Computed values

An ordered monolayer of the carboxylic acid C7H6O2 (R-COOH → RCOO* + H*, R = phenyl, H* on a surface anion) on clean RuO2(110) surface was studied in optB88-vdW on rev-vdW-DF2 geometries (remark: this kind of calculation missed its lab check; r2SCAN+rVV10's magnetism here may be an artefact; at one density or more, not every molecule is bonded to the surface; at one density or more, protons moved, so the layer isn't quite the equation's product; at one density or more, without spin, though the layer may be magnetic), where its packing density with the lowest energy per molecule among 2.55, 3.4 and 5.1 equals 2.55 molecules/nm².

Within transition-state theory on RPBE with PBEsol's prefactor, a Mg monomer on Rh(110) (remark: the same calculation in r2SCAN+rVV10 missed its lab check on barriers; the prefactor is assumed, and may be tenfold off) is found to have a per-path rate constant for adatom exchange with a surface atom at 25 °C of 3.6 s⁻¹, a per-path rate constant for adatom exchange with a surface atom at 100 °C of 870 s⁻¹, a per-path rate constant for adatom exchange with a surface atom at 250 °C of 460000 s⁻¹ and a per-path rate constant for adatom exchange with a surface atom at 400 °C of 1.5e+07 s⁻¹.

Sr5Ti4O13:La,Al (RP structure, 1 La_Sr and 1 Al_Ti per 2 f.u.) (lowest arrangement found, stress-free, space group C2) was studied in r²SCAN+rVV10 (remark: not checked against measurements), where its O contribution to the valence band maximum equals 0.97 and its relative contribution of Ti orbitals to the CB edge equals 0.95.

The Be_C–N_C pair in diamond (C) (charge +1, spin 1, about C3v symmetry, nucleus: C with 3 C at 1.49 to 1.51 Å and 1 Be at 1.71 Å, with the most spin, mean of 3 alike) was studied in r²SCAN on HSE06 geometries (remark: in a test radical the isotropic part was over 25% off the all-electron value), where its carbon-13 contact hyperfine coupling equals 27.3 MHz and its ¹³C anisotropic hyperfine parameter b (A∥ = a + 2b) equals 14.2 MHz.

Within r²SCAN+rVV10, a Na monomer on Au(111) (remark: this method missed its lab check on metal adatoms) is found to have an atomic adsorption energy with respect to the isolated atom (negative means binding) of -2.478 eV.

Within RPBE, the NiAl(110)-supported Sn_4 cluster (bare support) (lowest form found, unreacted with the surface) (remark: the same calculation in r2SCAN+rVV10 missed its lab check) is found to have an average adatom–adatom binding energy per atom of the cluster, isolated-adatom reference (positive = attractive) of 0.18 eV, a single-atom removal energy, referenced to an isolated adatom on the surface of 0.33 eV, an energy released per atom on forming the adsorbed cluster from free gas-phase atoms (positive if exothermic) of 3.31 eV and a reaction energy for dissociation into adsorbed fragments of 2 and 2 atoms of 0.31 eV.

Within optB88-vdW//rev-vdW-DF2, SiH3SiHSiH3(ads) on (Ni,Si)-terminated NiSi(111) with preadsorbed Ni (7.8 nm⁻²) (1.16 nm² cell) (remark: the same calculation in rev-vdW-DF2 missed its lab check on clean surfaces; an adsorbed state may be short-lived) is found to have a formation energy (reference species: SiH4(g), H2(g)) of -3.02 eV and an adsorption energy penalty vs. the clean surface (positive = weaker binding) of -1.82 eV.

F on O's site next to N on O's site in ZrSiO4 (space group I41/amd) (charge -1, spin 1/2, about Cs symmetry, nucleus: Si with 4 O at 1.61 to 1.63 Å, 3.67 Å from the atom with the most spin, mean of 2 alike) was studied in DD-PBE0 on HSE06 geometries (remark: this charge is never the stable one; the isotropic part lacks core polarization), where its ²⁹Si isotropic hyperfine coupling constant equals -0.17 MHz and its anisotropic HF interaction constant b for ²⁹Si (defined by A∥ = a + 2b) equals -0.58 MHz.

Within RPBE, one Mn atom adsorbed on the Pt(111) slab with an applied equibiaxial tensile strain of 1.5% (remark: the same calculation in r2SCAN+rVV10 missed its lab check on metal adatoms; the program warned about an electronic state) is found to have an atomic adsorption energy with respect to the isolated atom (negative means binding) of -3.580 eV.

One Kr atom in GeS2 in non-crystalline form (at one cell's lowest site, centred 2.97 Å from the nearest atom of the undisturbed glass, closest contact Kr to S 3.50 Å) was studied in PBE0-D3(BJ) on r²SCAN+rVV10 geometries (remark: not checked against measurements; a learned potential made the glass), where its incorporation energy relative to the isolated gas species (negative if bound) equals -0.13 eV.

Within PBEsol at r²SCAN's lattice, the O_P–H_i pair in zinc-blende InP (charge +2, Cs symmetry, local vibrational mode: the 3rd highest of 5, a bend or wag of H across its bond to O) (remark: the structure may be metastable in r2SCAN) is found to have a harmonic wavenumber for a supercell of 64 lattice sites with single-k-point sampling of 564 1/cm.

a Ga vacancy near the Si3N4 interface on both polar faces of Al0.25Ga0.75N (3.9 Å into the Al0.25Ga0.75N from interface 2, the N face, (000-1), of Al0.25Ga0.75N against Si3N4, at a site bonded to 4 N) was studied in HISS (remark: one site in one model; a nearby site is lower; a lower state of another sort isn't counted; the defect moves or rebonds away from this site; the same calculation in HSE06 missed its lab check), where its Et − Ev (-1/-2), Al0.25Ga0.75N equals 2.41 eV.

Within r²SCAN+rVV10, the ligand transfer F* + AlCl(CH3)2 → CH3* + AlFCl(CH3), which hands CH3 to the added Zn atom (originally bonded to 5 F) on (110) surface of ZnF2 with one extra ZnF2 unit (1.65 nm² cell) is found to have a C-Zn separation at the saddle point (bond formed in the reaction) of 1.96 Å, an Al-F separation at the saddle point (bond formed in the reaction) of 1.72 Å, an interatomic Al-C distance in the activated complex (bond cleaved by the reaction) of 2.52 Å, a length of the shortest of 3 scissile F-Zn bonds in the transition-state geometry of 2.16 Å, a F–Zn separation at the saddle point (longest of 3 bonds broken in the reaction) of 2.72 Å and a lower bound on the imaginary-mode wavenumber of the transition state of 178 1/cm.

The In_Hf–Si_Hf pair in monoclinic HfO2 (space group No. 14) (charge 0, spin 1/2, about C1 symmetry, nucleus: In with 6 O at 2.09 to 2.32 Å, part of the defect, 2.95 Å from the atom with the most spin) was studied in r²SCAN on HSE06 geometries (remark: a lower, rearranged state exists), where its e²Qq/h of ¹¹⁵In equals 263 MHz and its integrated spin magnetization in the atom's Voronoi volume equals 0.002 electrons.

Within RPBE ΔSCF on r²SCAN+rVV10 geometries, a Si atom (bonded to C and 3 Cl, and to N of the surface) of intact adsorbed SiMeCl3 on clean TiN(100) (coverage 0.86 per nm²) (remark: its lab check passed, but had no case like this; at best metastable, as a reacted form is lower) is found to have a Si 2p3/2 BE (vs. EF, one-point calibration to experiment) of 102.24 eV.

Within PBEsol (partly with r²SCAN force constants) + T-matrix and Boltzmann transport, P_Se in zinc-blende ZnSe (charge -1, no free-carrier scattering) (remark: the same calculation in r2SCAN missed its lab check on dopants that give free carriers; the defect's scattering is probably a little low) is found to have a defect concentration nd that lowers κL by 10% at 300 K of 1.1e+20 per cm³.

Within PBEsol ΔSCF on r²SCAN+rVV10 geometries, a C atom (in C4H12NSi; bonded to 3 H and Si, and to Ta of the surface) of reacted SiMe2(NMe2)2 (split into C4H12NSi (on Ta) and C2H6N (on Ta)) on bare θ-TaN(0001), ending in Ta (coverage 1.12 per nm²) (remark: not checked against measurements; the surface is metastable, as it has a lower form; other products may be lower) is found to have an EB(C 1s) + Φ(adsorbate-free surface) − EB(C 1s, C bonded to 3 H and Si in SiMe2(NMe2)2 gas) of -0.59 eV.

Within r²SCAN+rVV10, a P atom (in a molecule with no bond to the surface; bonded to 3 C) of intact adsorbed PEt3 on α-cristobalite SiO2(101) with 4.9 Q³ silanols/nm² (coverage 0.61 per nm²) is found to have a phosphorus–carbon bond length of 1.84 Å and a vertical distance above the highest heavy atom of the adsorbate-free surface of 1.9 Å.

Within PBEsol on r²SCAN+rVV10 geometries, a slab model of the monoclinic ZrO2 (111) surface (P21/c, free-standing, 6 cation layers) (bare, doped with 2 Al for Zr and 1 O vacancy per 49 Å² cell, dopants in the outermost cation layer) (remark: the same calculation in r2SCAN+rVV10 missed its lab check) is found to have a dopant site energy relative to the mid-film position (negative = more stable) of -0.760 eV per Al.

Within r²SCAN-D4/SMD//B3LYP-D4, OH⁻-induced Si–Si cleavage of SiF3-Si(OH)3 in water (cluster model for Si) (3 further explicit waters, etchant at 1 mol/L, an alternative to the lowest path found, associative path) (remark: this method missed its lab check; the vibrations don't confirm a saddle) is found to have an effective activation Gibbs energy at 25 °C (maximum rise above the lowest preceding minimum, reactants included) of 102.3 kJ mol⁻¹.

Within r2SCAN, a Si dangling bond (backed by three Si, a centre of the Pb family) near the interface of SiO2 on Si0.75Ge0.25(110) strained to Si (0.7 Å into the Si0.75Ge0.25 from interface 2, total charge -1, reaction: Si-H + H in a bond of the channel → bare Si + H2) (remark: one path at one site in one model; the bonds that change differ from those named; a lower spin state wasn't relaxed; only H's modes are counted; the same calculation in HSE06 missed its lab check) is found to have a zero-point vibrational energy (ZPVE) correction to the forward barrier height, with H of -0.049 eV, a change in forward barrier height due to zero-point energy, deuterated of -0.034 eV, a ZPVE correction to the reverse reaction barrier with H of -0.031 eV, a change in reverse barrier height due to zero-point energy, D case of -0.022 eV, a zero-point vibrational energy (ZPVE) correction to the energy of reaction, with H of -0.018 eV and a ZPE correction to ΔE_rxn with D in place of H of -0.012 eV.

Within ωB97M-V//ωB97X-D3(BJ), VOCl3 + SiCl2 → VO(SiCl3)Cl2 (insertion, gas phase) (remark: this method missed its lab check on activation energies; part of the path wasn't followed, so the barrier may be higher) is found to have a Δ‡H at 298 K referenced to the separated reactants (singlet reaction path) of 1.0 kJ mol⁻¹.

Within HSE06, Sn_Zr in monoclinic ZrO2 (charge -1, spin 1/2, about C1 symmetry, nucleus: O with 3 Zr at 2.13 to 2.21 Å and 1 Sn at 2.32 Å, 2.32 Å from the atom with the most spin) (remark: this charge is never the stable one) is found to have a site-projected net spin of p character (PAW sphere) of 0.055 electrons.

A Ga atom (bonded to 5 O; 3.71 Å from the defect) at an O vacancy (charge +2; the missing O was bonded to 1 In and 2 Ga; nearest metals Ga at 1.9 Å, Ga at 2.1 Å, In at 2.4 Å, In at 3.4 Å and In at 3.6 Å) in amorphous In-Ga-O with In:Ga = 1:1 was studied in r2SCAN (remark: not checked against measurements; a learned potential made the glass; without the cell's charged background, about 0.2 eV higher per unit of positive charge; with the core hole its sign may differ), where its ΔEB(Ga 1s, initial state) with respect to the pristine-film Ga average equals -0.13 eV and its Ga 1s binding energy shift without final-state effects, relative to the same atom in the absence of the defect equals 0.10 eV.

Within PBEsol, the band of the bend of OH bonded to two Al (mixed with the rock of CH3 bonded to Si; the lower in wavenumber of 2 such; 2 modes per cell) at the reacting site before the step O-H* + O-SiMe2(NMe2)* → (O)2SiMe2* + HNMe2 (earlier: SiMe2(NMe2)2 binds at O-H and loses NMe2 as HNMe2) on surface-hydroxylated α-Al2O3(0001) with bridge-bonded OH at an areal density of 15.3 nm⁻² (1.4 nm² cell) (remark: not checked against measurements) is found to have a per-cell infrared absorption intensity for light polarized normal to the surface of 9.0 km/mol.

aqueous-phase Si–Cl cleavage through H3PO4 attack on a Si(SiH3)3–Cl cluster representing silicon after halogen etching (3 further explicit waters, etchant at 1 mol/L, associative path) was studied in ωB97M-V/SMD//B3LYP-D4 (remark: this method missed its lab check; rough, as its top isn't a saddle), where its gas-phase electronic energy term in the Gibbs free energy barrier ΔG‡ at 25 °C equals -89.0 kJ mol⁻¹, its contribution of implicit solvation to the free energy of activation at 25 °C equals 69.6 kJ mol⁻¹, its ZPE contribution to ΔG‡ at 25 °C equals 8.9 kJ mol⁻¹, its thermal enthalpy correction to ΔG‡ (excluding ZPE) at 25 °C equals -4.5 kJ mol⁻¹ and its activation entropy term −TΔS‡ at 25 °C equals 67.3 kJ mol⁻¹.

Within RPBE//r²SCAN+rVV10, the reaction O-H* + AlMe2(OiPr) → O-AlMe(OiPr)* + CH4 (first ligand exchange) on hydroxylated wurtzite ZnO(0001) with 5.6 bridging OH/nm² (1.08 nm² cell) (remark: not checked against measurements; the polar slab has an unscreened field) is found to have an E_ads before reaction (negative = bound) of -1.20 eV, an E_rxn (separated products vs. separated reactants) of -2.14 eV, a reaction energy ΔE, separated reactants → separated products, at the most favorable site found of -2.53 eV, a product-complex energy relative to the separated reactants (products adsorbed, not yet desorbed) of -1.98 eV and a ΔE_des of the gaseous product of -0.15 eV.

Ir diffusion by exchange with a vacancy in cubic HfN (space group No. 225) (on Hf's site, paired with a vacancy of Hf, rich limits set by the pure elements or spontaneous vacancies, ignoring other compounds) was studied in RPBE on r²SCAN geometries (remark: the same calculation in r2SCAN missed its lab check; diffusion in real samples may be far faster), where its diffusion activation energy at the equilibrium vacancy concentration under Hf-rich conditions equals 3.26 eV and its diffusion activation energy at the equilibrium vacancy concentration under N-rich conditions equals 2.49 eV.

The reaction O-H* + ZnEt2 → O-ZnEt* + C2H6 (first ligand exchange) on AlN(10-10), with one OH on each top Al and one H on each top N (0.93 nm² cell) was studied in r²SCAN+rVV10, where its post-reaction HOMO level of the slab relative to E_vac (any gaseous by-product removed) equals -6.15 eV, its position of the reacted slab's lowest empty electronic state relative to E_vac after release of any product gas equals -1.96 eV and its net change over the step in the simulation cell's out-of-plane dipole (positive outwards, initial surface to final surface, any gas-phase product removed) equals -0.03 e Å.

Within r²SCAN molecular dynamics, the recoil ejection of F from the surface of clean Ru(0001) + 4.0 F/nm² (kick along the outward normal to the F atom, which has 3 F-Ru bonds to the surface and lies 0.01 Å below the highest atom, 0.76 nm² cell at 0 K, one trajectory after a recoil of 4.32 eV) (remark: the fragment may still share charge with the slab where its flight was stopped) is found to have a max. F restoring force of 2.35 eV/Å, a height gained by the fluorine atom at the force maximum of 0.71 Å, an outgoing angle θ_out measured from the normal as the F gets clear of the surface of 1 °, a tangential kinetic energy of the fluorine atom as it breaks free of the surface of 0.00 eV, a slab kinetic energy as the F atom clears the surface of 0.04 eV and a maximum displacement magnitude among slab atoms when the F recoil has just cleared the surface of 0.06 Å.

Sc on Cu's site in Cu (space group Fm-3m) was studied in r2SCAN, where its Bader charge on Sc equals 1.52 e, its local magnetic moment on Sc equals 0 Bohr magnetons and its shortest Sc-Cu interatomic distance equals 2.61 Å.

The N_O–Zn_Sn pair in rutile SnO2 (charge 0, spin 1/2, about C1 symmetry, nucleus: N with 1 O at 1.34 Å and 2 Sn at 2.16 to 2.17 Å, part of the defect and with the most spin) was studied in DD-PBE0 on HSE06 geometries, where its isotropic part of the nitrogen-14 hyperfine tensor equals 33.2 MHz, its ¹⁴N dipolar HFCC A_dip (A∥ = A_iso + 2A_dip) equals 35.7 MHz and its integrated spin magnetization in the atom's Voronoi volume equals 0.686 electrons.